Computed values

Q: What does r2SCAN meta-GGA give for the (001) surface of tetragonal PtRu [P4/nmm]?
A: The specific surface energy is 1.8 J m⁻².

Q: What does r2SCAN meta-GGA give for trigonal Y₂CF₂ [P3̄m1]?
A: The calculated density is 5.15 g/cc, the ΔE vs. competing phases is -105 meV atom⁻¹ and the cohesive energy is 6.23 eV atom⁻¹.